- hexagonal boron nitride, B vacancy (V_B), at the measured lattice, charge -1, spin 1, about D3h symmetry, nucleus: B with 3 N at 1.40 to 1.47 Å, 1.4 Å from the atom with the most spin, mean of 6 alike: HSE06 CQ(¹¹B) 3.52 MHz, asymmetry parameter η 0.28, spin density integrated over the atom's Voronoi cell 0.005 electrons, atomic p spin population ρp (PAW sphere) -0.002 electrons